Computed values

1. Sr₂SiGeO₆ in #225: r2SCAN (remark: without LO-TO splitting) highest Γ-point phonon frequency 825 cm-1
2. TiGeO₄ in #119, (001) biaxial strain, ε = -3%: PET-OMat-S (machine-learned potential) E_strain 17.40 meV atom⁻¹, average of the two in-plane principal stresses (tension taken as positive) -8.490 GPa
3. Ruddlesden-Popper dibarium stannate in #139, +4.5% shear deformation between [001] and [100]: LDA E_strain 4.816 meV atom⁻¹, shear stress component 2.154 GPa
4. L12 FePd3 in Pm-3m: r2SCAN+rVV10 net magnetization 1.1 Bohr magnetons per atom; vs measured: saturation moment per atom 1.09 μB (Cu3Au type, 0 K, ordered state)
5. stannous telluride in #166, (0001) biaxial strain, ε = +0.75%: optPBE-vdW (remark: without LO-TO splitting) highest Γ-point phonon frequency 158 cm-1
6. LiSr2NSe in P4/mmm: SevenNet-l3i5 (machine-learned potential) C44 25.02 GPa, Poisson's ratio from the Hill-averaged bulk and shear moduli 0.242, longitudinal sound velocity vl (polycrystalline) 4.536 km s⁻¹, speed of sound (shear waves, polycrystal) 2.646 km s⁻¹, Debye temperature (elastic) 310.2 K
7. Zr₃TiV₂C₆ in #156: r2SCAN+SOC electronic DOS in a window of about ±0.4 eV centered on the Fermi energy 0.324 states/eV per atom
8. PNS in I212121: r2SCAN lowest Γ-point phonon frequency excluding acoustic modes (imaginary reported as negative) 108.6 cm-1, average electronic part of the relative permittivity 4.803, polarization-averaged long-wavelength refractive index 2.192
9. In₂AlGaB₂N₆ in #1, P = 4.5 GPa: BLYP calculated minimum vertical band gap 2.245 eV
10. ordered Ge₀.₅Si₀.₅O₂ in #65, P = 8 GPa: r2SCAN longest Ge–X distance (X = first-shell neighbor) 1.891 Å, volume strain εV -2.669 %
11. Pd2AgSn in P4/mmm: r2SCAN+rVV10 (remark: doubtful) average vF 7.078 10⁵ m/s
12. ZrAuIn in #216, (111) biaxial strain, ε = -1.5%: PBEsol E_strain 7.329 meV atom⁻¹, average of the two in-plane principal stresses (tension taken as positive) -3.539 GPa
13. ordered Cs₁.₅K₀.₅Te in #115: vdW-DF calculated minimum vertical band gap 1.799 eV
14. La₂Co₂SnSi in #99: PBEsol (remark: doubtful: it relaxed to a cell whose proportions differ from the given one's by over 8%) speed of sound (shear waves, polycrystal) 2.020 km s⁻¹, Debye temperature (elastic) 244.2 K
15. YNi2GeP in I4mm: PBEsol (remark: without LO-TO splitting) highest Γ-point phonon frequency 344 cm-1
16. CaLaPt₂As₂ in #164: SevenNet-0 (machine-learned potential) (remark: without LO-TO splitting) highest Γ-point phonon frequency 179 cm-1
17. Ca₂Sn₃Al in #8: r2SCAN+SOC electronic DOS in a window of about ±0.2 eV centered on the Fermi energy 0.458 states/eV per atom
18. Nb₂PtPd in #139: PBEsol electronic DOS in a window of about ±0.2 eV centered on the Fermi energy 0.691 states/eV per atom, average vF 5.522 10⁵ m/s, GH 105.1 GPa, E_VRH 274.3 GPa, C11 300.3 GPa, C12 220.6 GPa
19. Ag₃Co in #139: LDA (VWN) (remark: not the ground state) electronic DOS in a window of about ±0.2 eV centered on the Fermi energy 1.580 states/eV per atom, average vF 1.734 10⁵ m/s, spin polarization P close to the Fermi level -82.03 %, max. atomic spin moment ms 1.694 μ_B
20. AgBS2 in I-42d: TPSSh calculated band-gap energy 2.7 eV
21. anti-ThCr2Si2-type La₂BiO₂: HSE06 cell volume per atom 24 Å³ per atom
22. TiPdNiSi in F-43m: OFR2 electronic DOS in a window of about ±0.2 eV centered on the Fermi energy 0.612 states/eV per atom, average vF 3.249 10⁵ m/s
23. Nb₅MoC₃N₃ in #156: PBEsol C33 652.6 GPa, C44 153.0 GPa, Poisson's ratio from the Hill-averaged bulk and shear moduli 0.268, longitudinal sound velocity vl (polycrystalline) 8.288 km s⁻¹, speed of sound (shear waves, polycrystal) 4.665 km s⁻¹, Debye temperature (elastic) 704.9 K
24. Cs₃Br₂I in #164, at the lattice parameters of Cs₃Cl₂I: HSE06 calculated band-gap energy 5.1 eV
25. ZrSn₂S₅Se in #156: HSE06+D3(BJ) bulk modulus K 43 GPa
26. Hf₂CrIn in #123, under uniaxial strain of +2.4% in the [100] direction: r2SCAN+rVV10 electronic DOS in a window of about ±0.2 eV centered on the Fermi energy 0.596 states/eV per atom, average vF 3.437 10⁵ m/s, E_strain 4.870 meV atom⁻¹, uniaxial stress (+ tensile, − compressive) 3.318 GPa
27. C₅N₄ in #161, P = 1.5 GPa: HSE06+D3 calculated minimum vertical band gap 7.311 eV
28. BaSrMgB2S6 in Cm, -2% biaxial strain in the (100) plane: r2SCAN lattice constant a 11.33 Å, cell length b 6.276 Å, unit-cell edge length c 7.426 Å, calculated density 3.273 g/cc, average distance from each atom to its closest neighbor 2.110 Å, shortest bond length from B to its first coordination sphere 1.799 Å
29. 4H-carborundum in #186, (101̄0) biaxial strain, ε = -1%: HSE03 calculated band-gap energy 2.9 eV; vs measured: unstrained SiC (4H, P63mc): band gap 3.3 eV (approximate)
30. Fr2MgH4 in I4/mmm: SOGGA lowest Γ-point phonon frequency excluding acoustic modes (imaginary reported as negative) 49.84 cm-1, average electronic part of the relative permittivity 4.359, polarization-averaged long-wavelength refractive index 2.088, refractive index difference ne − no -0.080
31. K₂CdSnS₄ in #121: PBEsol static dielectric constant κ 9
32. GaAlPN in #25: r2SCAN electronic DOS in a window of about ±0.2 eV centered on the Fermi energy 0.031 states/eV per atom, GH 74.13 GPa, E_VRH 186.2 GPa, Poisson's ratio from the Hill-averaged bulk and shear moduli 0.256, Vickers hardness predicted by an empirical model 11.19 GPa, longitudinal sound velocity vl (polycrystalline) 7.618 km s⁻¹